Computed values

## a Si dangling bond (backed by three N) with As in place of the Si near the interface of SiO2 on Si3N4, 2.0 Å into the amorphous Si3N4 from interface 1
HISS results
remark: one site in one model; a metastable level in HSE06; the glass itself may hold the carrier; the same calculation in HSE06 missed its lab check
(0/-1) charge transition level above the a-Si3N4 VBM: 5.27 eV